Simulation summary

Q: What does HISS give for a Pb-for-Na substitution (PbNa) (next to 3 As, 1 Li and 2 Na) in ordered CsNa1.5Li0.5As (space group Pm) (1 in 12) (remark: doubtful: the moment doesn't fit the electron count, so bands are partly filled on this k-mesh)?
A: The calculated widest gap in the density of states around EF is 0.808 eV, the calculated gap between the highest occupied and lowest unoccupied levels is 0.000 eV, the cell spin magnetic moment is 0.750 μ_B and the largest local magnetic moment (spin contribution) is 0.141 μ_B.

Q: What does TM give for Cr2MoNbC2(1 1 0) surface (space group P4mm) (6.5 Å film)?
A: The workfunction is 4.43 eV.